Q: What does r2SCAN with independent particles and vdW-DF-cx's gap give for beta-GaSe?
A: The ε∞ (IPA) is 8.67 and the polarization-dependent absorption edge shift is 1.12 eV.
When it is measured, the electronic permittivity is 7.44 (hexagonal, in the basal plane).

Task: estimate the r2SCAN with independent particles and HSE06's gap result for xenotime-type LuPO4 (gap: HSE06, wavelength: 589, thickness: 500).
Answer: ε∞ (IPA) 3.10

Q: What does an independent-particle absorption spectrum (r2SCAN, shifted to HSE06's gap) give for ScGaS2 (R-3m)?
A: The ε∞ (IPA) is 8.46, the independent-particle birefringence Δn in the long-wavelength limit is 0.196, the long-wavelength refractive index (IPA) is 2.91, the polarization-dependent absorption edge shift is 0.26 eV and the theoretical offset of the absorption edge above Eg is 1.53 eV.